Hf<sub>6</sub>ON in R-3 / r2SCAN / minimum Hf–N interatomic distance: 2.22 Å / minimum Hf–O interatomic distance: 2.25 Å
GaRhAg<sub>2</sub> in P4/mmm / r2SCAN / nearest-neighbour Ag–Ag distance: 2.68 Å / minimum Rh–Ga interatomic distance: 2.68 Å
tetraphosphorus heptaoxide (P<sub>4</sub>O<sub>7</sub>) in P2<sub>1</sub>/c / r2SCAN+rVV10 / minimum P–O interatomic distance: 1.45 Å
HfPd3 in R-3m / r2SCAN / nearest-neighbour Pd–Pd distance: 2.77 Å / minimum Hf–Pd interatomic distance: 2.80 Å